[HSE] baddeleyite-type HfO2, Ca_{Hf}-In_{Hf} pair (remark: the host may rearrange around Ca_Hf–In_Hf(-1)): (3−/−) charge transition level above the VBM = 1.67 eV, (3−/−) charge transition level below the CBM = 4.02 eV
[HSE] orthorhombic Cd4Se3S (No. 31), point defect V_{Cd}, 2a position with (x, y, z) = (0, 0.16, 0) (remark: further charges may be stable): (0/2+) charge transition level above the VBM = 0.60 eV, (0/2+) charge transition level below the CBM = 1.12 eV, (2−/0) charge transition level above the VBM = 0.87 eV, (2−/0) charge transition level below the CBM = 0.86 eV
[r2SCAN+rVV10 with HSE06 band edges] rhombohedral KTbS2 (No. 166), point defect V_{K} (remark: further charges may be stable; 4f levels left out): (0/+) charge transition level above the VBM = 0.29 eV, (0/+) charge transition level below the CBM = 2.91 eV, (−/0) charge transition level above the VBM = 0.37 eV, (−/0) charge transition level below the CBM = 2.83 eV
[HSE] tetragonal HgZnTe2 (No. 115), point defect H_{i}: (0/+) charge transition level above the VBM = 0.97 eV, (0/+) charge transition level below the CBM = 0.00 eV
[r2SCAN+rVV10 with HSE06 band edges] triclinic Ge8Se7S (No. 2), point defect F_{S}: (−/+) charge transition level above the VBM = 0.93 eV, (−/+) charge transition level below the CBM = 0.48 eV
[r2SCAN with HSE06 band edges] Lu3ScO6 (R-3), O vacancy, site 18f at 0.03 0.21 0.4: (+/2+) charge transition level above the VBM = 2.92 eV, (+/2+) charge transition level below the CBM = 3.03 eV, (0/+) charge transition level above the VBM = 3.96 eV, (0/+) charge transition level below the CBM = 1.99 eV, (−/0) charge transition level above the VBM = 5.61 eV, (−/0) charge transition level below the CBM = 0.34 eV
[HSE] chalcopyrite AgInTe2, point defect In_{i}: (0/+) charge transition level above the VBM = 0.99 eV, (0/+) charge transition level below the CBM = 0.00 eV
[HSE] β-Ge3N4 (P63/m), O on N's site, site 2c at 1/3 2/3 0.25: (−/+) charge transition level above the VBM = 3.05 eV, (−/+) charge transition level below the CBM = 0.65 eV